DFT results

Compound  Symmetry  Functional  Atomic volume [A^3/atom]
Fe4PdPt  F-43m, no. 216  DFT (PBEsol)  12.3